scalar-relativistic r²SCAN run on isolated neutral Re–Os diatomic system, collision: head-on, energy: CM frame, electronic state: lowest found (remark: not checked against measurements; lacks spin-orbit coupling, which matters here) finished: distance of closest approach (at 1 eV) = 1.710 Å, distance of closest approach (at 3 eV) = 1.667 Å, distance of closest approach (at 10 eV) = 1.565 Å, distance of closest approach (at 30 eV) = 1.414 Å, distance of closest approach (at 100 eV) = 1.202 Å
scalar-relativistic CCSD(T) run on isolated neutral Tc–Re diatomic system, collision: head-on, energy: CM frame, electronic state: lowest found (remark: not checked against measurements; lacks spin-orbit coupling, which matters here) finished: distance of closest approach (at 30 eV) = 1.374 Å